Simulation summary

Formula & System & Functional & Remark & Result \\
\hline
Q³ α-cristobalite SiO2(101) surface (4.9 SiOH nm⁻²) & band of the O-H stretch of hydrogen-bonded OH bonded to Si (one mode per cell) at the reacting site after the step O-Mo(NMe2)3* → O-MoH(NMe2)2* + MeN=CH2 (earlier: Mo(NMe2)4 binds at O-H and loses NMe2 as HNMe2), 1.6 nm² cell & rev-vdW-DF2 & not checked against measurements; the product may have lower forms & IR intensity per cell with the field normal to the surface 240 km/mol \\
formation of CH3* and OH* from CH3OH* on molybdenum (110) precovered with CH2CHCHCH2 at an areal density of 1.8 × 10¹⁴ cm⁻² & 1.12 nm² cell & harmonic transition-state theory on r²SCAN+rVV10//rev-vdW-DF2 & the same calculation in rev-vdW-DF2 missed its lab check on clean surfaces' barriers; the layer has a lower arrangement that the search missed; any barrier to entering the layer is left out & base-10 logarithm of the reaction probability per incident gas molecule at 300 °C, if not blocked by the layer -3.3 \\
reaction 4 TiCpCl3(g) + 2 SiH4(g) → TiSi2(s) + 3 TiCl4(g) + 26/3 C2H2(g) + 8/3 CH4(g) & - & ωB97M-V with measured sublimation enthalpies and rev-vdW-DF2's formation energy of the solid & this method missed its lab check & reaction enthalpy at 298 K 16.36 eV \\
ligand redistribution TiBr4(g) + GeH4(g) → TiHBr3(g) + GeH3Br(g) & - & transition-state theory with Eckart tunneling on r²SCAN-D4//ωB97X-D3(BJ) & not checked against measurements & log10 of the high-pressure-limit rate constant (cm³ molecule⁻¹ s⁻¹) at 100 °C -32.0; log10 of the high-pressure-limit rate constant (cm³ molecule⁻¹ s⁻¹) at 200 °C -27.9; log10 of the high-pressure-limit rate constant (cm³ molecule⁻¹ s⁻¹) at 300 °C -25.2; log10 of the high-pressure-limit rate constant (cm³ molecule⁻¹ s⁻¹) at 400 °C -23.2 \\